Computed values

At the MS-B86bl level, B substituting for C in Hf4SiC2 (P21/m) (1 in 8) shows an electronic density of states near the Fermi level (within about 0.4 eV) of 0.410 states/eV per atom.
According to GGA-PBEsol, a (001)-oriented surface of CuAg2Co2 (C2/m) (thickness t = 16.6 Å) has an average distance from each atom to its closest neighbor of 2.462 Å, a slab thickness d between the centres of the outermost atoms of 15.37 Å and a shortest interatomic contact of 2.292 Å.
At the vdW-DF-cx level, a sheet of PtVMoSe6 (Cm) (2 layers) shows a vacuum work function of 5.53 eV.
At the HSE06 level, NbGaO4 (I4_1md) shows a theoretical largest energy gap near the Fermi level of 3.519 eV and a theoretical energy separation between the highest filled and lowest empty states of 3.519 eV.
At the HSEsol level, Mn on the Al site (MnAl) in Al2NiO4 (I4_1/amd) (substituted fraction x = 1/8) shows a total spin magnetic moment of the cell of 12 μ_B and a maximum local spin moment of 3.436 μ_B.
According to HISS, a nanosheet of Al2GaTe3 (C2/m) (2-layer stack) has an E_vac − E_VBM of 5.62 eV.
At the HSE06 level, a (100)-oriented surface of NbRbFr2Te4 (I-42m) (thickness t = 18.4 Å) (remark: doubtful: the cells may differ in a second way, such as a distortion that only some of them made, so their differences needn't come from the stated change) shows a theoretical energy gap of 1.85 eV.
At the vdW-DF-cx level, Sn on the Ge site (SnGe) in GeF2 (P2_12_12_1) (25% Sn-doped) shows a theoretical largest energy gap near the Fermi level of 3.666 eV and a theoretical energy separation between the highest filled and lowest empty states of 3.666 eV.
According to r²SCAN+SOC, As on the Te site (AsTe) (site 6 of 7) in Hg6CdTe7 (Cm) (substituted fraction x = 1/21) (remark: doubtful: it includes the strain energy of another functional's geometry) has an energy of substitution of 0.84 eV.
At the optPBE-vdW level, K substituting for Ca in CaAl2S4 (I422) (1 in 4) shows an energy of substitution of 2.90 eV.
At the PET-OMAD-S (machine-learned potential) level, a (110)-oriented surface of In2Ge (Fm-3m) (thickness t = 7.2 Å) shows an E_surf of 0.39 J/m2.
At the LDA level, Sn2Pt3 (Pnma) shows a theoretical energy gap of 0.00 eV.
At the GGA-PBEsol level, Ag on the Pd site (AgPd) (next to 4 Pd and 8 Pt) in Pd3Pt4Ir (C2/m) (substituted fraction x = 1/12) shows an electronic density of states near the Fermi level (within about 0.4 eV) of 1.408 states/eV per atom.
According to HISS, B20 AlPt has an electronic density of states near the Fermi level (within about 0.4 eV) of 0.186 states/eV per atom.
According to r²SCAN, PtNi3La2Si4 (P-4m2) has an electronic density of states near the Fermi level (within about 0.4 eV) of 0.532 states/eV per atom.
At the HSE06 level, Hg2Cd3ZnO6 (Cm) shows a theoretical energy gap of 1.47 eV.